Calculated properties

crystal & case & method & result \\
\hline
pair of neutral Cd and Hf atoms in vacuum & lowest electronic state found & scalar-relativistic r2SCAN & energy gap between the two lowest electronic configurations found at 0.45 Å 0.44 eV; energy gap between the two lowest electronic configurations found at 0.5 Å 0.40 eV; energy gap between the two lowest electronic configurations found at 0.6 Å 0.37 eV; energy gap between the two lowest electronic configurations found at 0.7 Å 0.26 eV; energy gap between the two lowest electronic configurations found at 0.8 Å 0.93 eV; energy gap between the two lowest electronic configurations found at 0.9 Å 0.90 eV \\
pair of neutral N and Ag atoms in vacuum & lowest electronic state found & scalar-relativistic r2SCAN & energy gap between the two lowest electronic configurations found at 0.15 Å 0.63 eV; energy gap between the two lowest electronic configurations found at 0.25 Å 0.58 eV; energy gap between the two lowest electronic configurations found at 0.3 Å 0.08 eV; energy gap between the two lowest electronic configurations found at 0.35 Å 0.55 eV; energy gap between the two lowest electronic configurations found at 0.4 Å 0.76 eV; energy gap between the two lowest electronic configurations found at 0.45 Å 0.48 eV \\
pair of neutral As and Y atoms in vacuum & lowest electronic state found & scalar-relativistic r2SCAN & energy gap between the two lowest electronic configurations found at 0.6 Å 0.30 eV; energy gap between the two lowest electronic configurations found at 0.7 Å 0.83 eV; energy gap between the two lowest electronic configurations found at 0.8 Å 0.78 eV; energy gap between the two lowest electronic configurations found at 0.9 Å 0.73 eV; energy gap between the two lowest electronic configurations found at 1 Å 0.66 eV; energy gap between the two lowest electronic configurations found at 1.1 Å 0.09 eV \\
an isolated pair of neutral F and Tc atoms & lowest electronic state found & scalar-relativistic r2SCAN & energy gap between the two lowest electronic configurations found at 0.5 Å 0.67 eV; energy gap between the two lowest electronic configurations found at 0.6 Å 0.12 eV; energy gap between the two lowest electronic configurations found at 0.7 Å 0.51 eV; energy gap between the two lowest electronic configurations found at 0.8 Å 0.73 eV; energy gap between the two lowest electronic configurations found at 0.9 Å 0.99 eV; energy gap between the two lowest electronic configurations found at 1.1 Å 0.92 eV \\